First-principles data

lithium thallium aluminum fluoride LiTl2AlF6 (space group Fm-3m, No. 225) by r²SCAN+rVV10 → atomic volume 13.2 Å³/atom
potassium osmium nitride K3OsN3 (space group C2/m, No. 12) by r²SCAN+rVV10 → computed band gap Eg 0.22 eV
cesium mercury telluride Cs2HgTe (space group Fm-3m, No. 225) by PBE → magnetic moment per atom 0.00 μB/atom
cerium lead boride Ce3PbB (space group Pm-3m, No. 221) by PBE → density ρ 7.90 g/cm³, energy above the lowest-energy combination of other phases 132 meV atom⁻¹, atomization energy per atom 4.70 eV atom⁻¹, DOS at the Fermi level 2.54 per eV per atom
lithium magnesium palladium antimonide LiMgPdSb (space group F-43m, No. 216) by r2SCAN → magnetic moment per atom 0.00 μB/atom
cesium actinium niobium oxide CsAcNb2O7 (space group P4/mmm, No. 123) by HSE06 → magnetic moment per atom 0.00 μB/atom
potassium palladium arsenide K2PdAs2 (space group Cmcm, No. 63) by r2SCAN → density ρ 3.79 g/cm³, energy above the lowest-energy combination of other phases 177 meV atom⁻¹, atomization energy per atom 2.76 eV atom⁻¹, DOS at the Fermi level 0.39 per eV per atom
silver rhodium ruthenium bromide AgRhRuBr6 (space group Fdd2, No. 43) by HSE06 → computed band gap Eg 1.49 eV
magnesium beryllium nitride MgBe2N2 (space group P-3m1, No. 164) by HSEsol → magnetic moment per atom 0.00 μB/atom
NaBiF6 (space group R-3) by r²SCAN+rVV10 → shear modulus 11 GPa, tensile modulus 29 GPa
lithium magnesium silicide Li2MgSi (space group Fm-3m, No. 225) by PBE → density ρ 1.80 g/cm³, energy above the lowest-energy combination of other phases 66 meV atom⁻¹, atomization energy per atom 2.50 eV atom⁻¹, DOS at the Fermi level 0.19 per eV per atom
Na2CrMn3As3 (space group C2/c) by r2SCAN → computed band gap Eg 0.49 eV
lanthanum yttrium manganese oxide LaYMn2O6 (space group R3, No. 146) by r2SCAN → density ρ 6.17 g/cm³, energy above the lowest-energy combination of other phases 44 meV atom⁻¹, atomization energy per atom 6.13 eV atom⁻¹, DOS at the Fermi level 0.06 per eV per atom
S3 Si1 Tl2 (space group P-1, No. 2) by HSE06 → computed band gap Eg 2.61 eV [expt.: band gap 2.6 eV]
Eu2BiO4Cl (space group P4mm) by the free ion's multiplets → μ_eff (free f ion, 300 K) 3.1 μB
Fe-Rh-Al compound FeRh4Al3 (space group I4/mmm, No. 139) by r2SCAN → atomic volume 13.2 Å³/atom
yttrium bismuth telluride YBiTe3 (space group R3m, No. 160) by PBE → heat of formation -0.82 eV atom⁻¹
lead chromium sulfide PbCr2S4 (space group P2/m, No. 10) by r²SCAN+rVV10 → density ρ 5.00 g/cm³, atomization energy per atom 4.17 eV atom⁻¹ [expt.: PbCr2S4 (hexagonal): density 4.756 g/cm³ (calculated from measured lattice parameters, X-ray density)]
thallium palladium selenide Tl2PdSe2 (space group Cmc21, No. 36) by G0W0@r²SCAN (with r²SCAN's spin-orbit coupling added) → computed minimum direct band gap (G0W0+SOC) 0.88 eV, computed energy difference between the lowest direct and fundamental quasiparticle gaps (G₀W₀ including spin–orbit coupling) 0.56 eV
Sc-Mg-Pd compound ScMgPd (space group P-62m, No. 189) by r2SCAN → atomic volume 19.2 Å³/atom
MnO2 (space group R-3m) by r²SCAN+rVV10 → computed band gap Eg 1.95 eV [expt.: MnO2 (phase not stated): band gap 0.25 eV]
thallium silver gallium fluoride Tl2AgGaF6 (space group R-3, No. 148), gap: HSE06, wavelength: 589, thickness: 500 by r²SCAN+rVV10 → computed Kane energy parameter of the lowest vertical band-to-band transition 0.00 eV
Gd-Pt-Ga compound Gd4PtGa12 (space group Im-3m, No. 229) by r2SCAN → computed band gap Eg 0.00 eV
K-Ca-Bi compound KCaBi (space group P4/nmm, No. 129) by r2SCAN → heat of formation -0.88 eV atom⁻¹
La-Au-Sn compound LaAuSn (space group Pnma, No. 62) by r2SCAN → heat of formation -0.93 eV atom⁻¹
Fe-Ti-Ga compound Fe2TiGa (space group Fm-3m, No. 225), compare: mixture by PBEsol against the same mixture → PBEsol decomposition energy ΔE_decomp (compound minus competing-phase mixture) -78 meV atom⁻¹
cesium nickel sulfide Cs2Ni3S4 (space group P63/mmc, No. 194) by HSE06 → computed band gap Eg 2.38 eV
tantalum osmium beryllium silicide Ta3Os3Be2Si (space group P-62m, No. 189) by r2SCAN → heat of formation -0.46 eV atom⁻¹
Na3La3Mo20S46 (space group Pm) by r²SCAN+rVV10 → magnetic moment per atom 0.00 μB/atom
KGe (space group C2/c) by r2SCAN → heat of formation -0.29 eV atom⁻¹
strontium manganese oxide SrMn2O4 (space group P21/m, No. 11) by r²SCAN+U → atomic volume 13.3 Å³/atom
Bi1 Br2 I4 Mo1 (space group C2, No. 5), temperature: 300 by PET-OMat, anharmonic (SCPH), static frequency at 300 K, on a structure that the potential relaxed and DFT didn't → lowest static optical phonon frequency at Γ (SCPH, ML potential, 300 K) 17 cm-1